Calculations on the opening of the surface-bound cyclo[BBB] ring into an adsorbed BBB chain on the (321) face of molybdenum with optB88-vdW//rev-vdW-DF2 (remark: not checked against measurements) yield a ΔE of reaction with adsorbates at infinite separation of -0.22 eV. With r2SCAN+rVV10//rev-vdW-DF2, we obtain for the CH₃C(C)C(C)CH₂* + O* → CH₂C(C)C(C)CH₂* + OH* step on the (101̄5) surface of Ru (remark: not checked against measurements) a ΔE of reaction with adsorbates at infinite separation of 0.20 eV.